| Formula | Case | Theory | Remark | Arrhenius activation energy of desorption of the gaseous product (250 °C) [eV] | Log10 of the rate constant of desorption of the gaseous product in s⁻¹ (250 °C) |
|---|---|---|---|---|---|
| a-HfO2 (6.7 OH/nm²) | reaction O-H* + GeH4 → O-GeH3* + H2, 1.19 nm² cell, gas at 10 Pa | transition-state theory on optB88-vdW//r2SCAN+rVV10 | not checked against measurements; one patch of a glass that a learned potential made | 0.01 | 12.7 |